Calculated properties

- triclinic La3O4F in No. 2: r²SCAN density 5.83 g/cm³, energy above competing phases 30 meV/atom, cohesive energy 6.83 eV/atom
- CoBO3 in R-3c: r²SCAN+U density 4.99 g/cm³
- monoclinic Bi3GaTe6 in No. 8: r²SCAN+rVV10 density 7.07 g/cm³, energy above competing phases 28 meV/atom, cohesive energy 2.84 eV/atom, states at Fermi level 0.13 per eV per atom
- LaNiInRuO6 in P21: r²SCAN+U density 7.27 g/cm³, energy above competing phases 73 meV/atom
- trigonal Zn2InAlS5 in No. 156: optB86b-vdW density 3.92 g/cm³
- orthorhombic SiTeI2 in No. 33: r²SCAN density 3.96 g/cm³, energy above competing phases 5 meV/atom, cohesive energy 2.67 eV/atom
- orthorhombic BaSrIn2Se5 in No. 36: r²SCAN density 5.01 g/cm³, energy above competing phases 88 meV/atom, cohesive energy 3.79 eV/atom
- rhombohedral TiCr3B8 in No. 160: r²SCAN density 5.03 g/cm³, energy above competing phases 33 meV/atom, cohesive energy 5.90 eV/atom, states at Fermi level 0.27 per eV per atom
- monoclinic CaLuAgTe3 in No. 11: r²SCAN+rVV10 density 6.76 g/cm³, energy above competing phases 8 meV/atom, cohesive energy 4.21 eV/atom
- orthorhombic Rb4SeS3 in No. 65: r²SCAN+rVV10 density 2.86 g/cm³, energy above competing phases 24 meV/atom, cohesive energy 2.99 eV/atom
- Ba3Sb2P4 in P21/c: r²SCAN density 4.66 g/cm³, energy above competing phases 72 meV/atom, cohesive energy 3.65 eV/atom
- tetragonal MoB (molybdenum monoboride) in No. 141: r²SCAN density 8.61 g/cm³, cohesive energy 6.44 eV/atom, states at Fermi level 0.31 per eV per atom [lab value: density 8.65 g/cm³ (α)]
- triclinic Mn4Ga5Al4Si2 in No. 2: r²SCAN density 5.76 g/cm³, energy above competing phases 108 meV/atom, cohesive energy 3.51 eV/atom, states at Fermi level 0.33 per eV per atom
- ZnGa2SiO6 in Aem2: r²SCAN density 5.44 g/cm³, cohesive energy 5.14 eV/atom
- orthorhombic W2As2O9 in No. 31: r²SCAN+rVV10 density 5.57 g/cm³, cohesive energy 5.64 eV/atom
- orthorhombic Y2TiO3(O2)2 in No. 71: r²SCAN+rVV10 density 4.54 g/cm³, energy above competing phases 228 meV/atom, cohesive energy 6.17 eV/atom
- monoclinic Cu2Ni3O5 in No. 12: r²SCAN+U density 6.72 g/cm³, energy above competing phases 19 meV/atom
- AgTiNbO5 in P21/c: r²SCAN density 4.97 g/cm³, energy above competing phases 32 meV/atom, cohesive energy 6.05 eV/atom
- Ni3BiN in I4/mmm: r²SCAN+rVV10 density 9.23 g/cm³, energy above competing phases 35 meV/atom, cohesive energy 4.39 eV/atom, states at Fermi level 0.34 per eV per atom
- monoclinic AuSn2SiAs3 in No. 7: r²SCAN+rVV10 density 6.95 g/cm³, energy above competing phases 70 meV/atom, cohesive energy 3.59 eV/atom, states at Fermi level 0.20 per eV per atom
- NaTiHg in P21/m: r²SCAN density 6.72 g/cm³, energy above competing phases 61 meV/atom, cohesive energy 2.20 eV/atom, states at Fermi level 0.63 per eV per atom
- Fe4CoSiB2 in I4/mcm: r²SCAN density 7.11 g/cm³, energy above competing phases 82 meV/atom, cohesive energy 5.28 eV/atom, states at Fermi level 0.73 per eV per atom
- Ag4P3 in P21/m: r²SCAN+rVV10 density 6.82 g/cm³, energy above competing phases 55 meV/atom, cohesive energy 3.30 eV/atom, states at Fermi level 0.17 per eV per atom
- tetragonal SrCuN in No. 123, spin polarisation off: r²SCAN density 5.17 g/cm³, cohesive energy 3.95 eV/atom, states at Fermi level 0.22 per eV per atom
- monoclinic BiMoO3 in No. 14: r²SCAN+rVV10 density 8.09 g/cm³, energy above competing phases 58 meV/atom, cohesive energy 5.14 eV/atom, states at Fermi level 0.30 per eV per atom
- triclinic Ba2Si(BF4)2F6 in No. 1: r²SCAN density 4.05 g/cm³, energy above competing phases 12 meV/atom, cohesive energy 5.39 eV/atom
- AgGeSiTe4 in C2, no spin: r²SCAN+rVV10 density 5.67 g/cm³, cohesive energy 3.19 eV/atom, states at Fermi level 0.174 per eV per atom
- tetragonal Sc2V5Co6Sn2Sb5 in No. 119: r²SCAN density 7.39 g/cm³, energy above competing phases 36 meV/atom, cohesive energy 4.29 eV/atom, states at Fermi level 0.34 per eV per atom
- Ruddlesden-Popper Sr3Mo2O7: r²SCAN density 5.79 g/cm³, energy above competing phases 0 meV/atom, cohesive energy 5.75 eV/atom, states at Fermi level 0.35 per eV per atom
- monoclinic Cu2RuO4 in No. 10: r²SCAN density 6.36 g/cm³, energy above competing phases 92 meV/atom, cohesive energy 4.50 eV/atom
- orthorhombic Cu3O2 in No. 65: r²SCAN+U density 4.74 g/cm³, energy above competing phases 55 meV/atom
- trigonal ScNiAg3Bi3 in No. 156, spin polarisation off: r²SCAN+rVV10 density 9.70 g/cm³, cohesive energy 3.39 eV/atom, states at Fermi level 0.453 per eV per atom